crystal	symmetry	case	functional	remark	result
Cu2HgGeSe2Te2	C2	-	DFT (r2SCAN)	-	density of states within about 0.4 eV of the Fermi energy 0.117 states/eV per atom
Ti6CoCu	I4/mmm	(100) face, 8.4 Å thick film	N12	doubtful: it includes the strain energy of another functional's geometry	specific surface energy 2.03 J/m²
KFeMo2O8	P-3m1	(10-10) face, 14.8 Å thick film	DFT (PBEsol)	-	specific surface energy 1.60 J/m²
MgHgTe2	P3m1	-	TM	-	electron effective mass 0.06 m_e
Pt2Zn4AlSi	P-6m2	(11-20) face, 10.4 Å thick film	hybrid DFT (HSE06)	-	density of states within about 0.2 eV of the Fermi energy 0.198 states/eV per atom
Au4Ag3In2	-	film with its surfaces parallel to the (001) planes, thickness ≈ 8 Å, indices referred to the ordered cell, Cu substituted for the outermost Ag	DFT (PBEsol)	doubtful	work function Φ 4.30 eV
Zr7TaAu2C4As2	Cm	close pair	hybrid DFT (HSE06)	doubtful: it includes the strain energy of another functional's geometry	energy change ΔE on forming the pair from isolated defects -0.027 eV
CaPd7	Fm-3m	neutral vacant calcium site, 32-atom supercell	DFT (r2SCAN)	-	density of states within about 0.4 eV of the Fermi energy 1.205 states/eV per atom